Within HSE06-D3(BJ)//r2SCAN+rVV10, the reaction Ge-O-H* + Sn(NMe2)4 → Ge-O-Sn(NMe2)3* + HNMe2 (next cycle's ligand exchange; following O-H* + GeCl4 → O-GeCl3* + HCl and then O-GeCl3* + H2O → O-GeCl2(OH)* + HCl and then O-GeCl2(OH)* + H2O → O-GeCl(OH)2* + HCl and then O-GeCl(OH)2* + H2O → O-Ge(OH)3* + HCl; the grafted Ge is bonded to one O of the surface) on α-cristobalite SiO<sub>2</sub>(101) slab with 4.9 single Si–OH groups per square nanometer of surface (A<sub>cell</sub> = 1.63 nm²) (remark: not checked against measurements) is found to have a reactant E<sub>ad</sub> (negative for exothermic adsorption) of -1.58 eV, a ΔE<sub>rxn</sub> (separated reactants → separated products) of -1.16 eV, an E(separated products) − E(separated reactants) at the best site found of -1.44 eV, an energy of reaction with all products still adsorbed, relative to the isolated reactants of -1.83 eV and an E<sub>des</sub> of the gas-phase product of 0.67 eV.
Within HSE06-D3(BJ)//r2SCAN+rVV10, the etch step (*Ge)2(*GeH)Ge(OH) + H2O(g) → (*Ge)2Ge(OH)2 + *GeH2 (H2O breaking the Ge-Ge dimer bond) on Ge(100)-(2×1) saturated with coadsorbed OH and H (one of each per dimer, OH in a same-side arrangement along the row) (at the Ge initially bonded to O at 1.80 Å and to Ge at 2.44, 2.45 and 2.51 Å, breaking its 2.51 Å bond, 1.28 nm² cell) (remark: not checked against measurements) is found to have an initial-state adsorption energy E<sub>ad</sub> (negative for binding) of -0.62 eV and a reaction energy from separated reactants to product of -0.08 eV.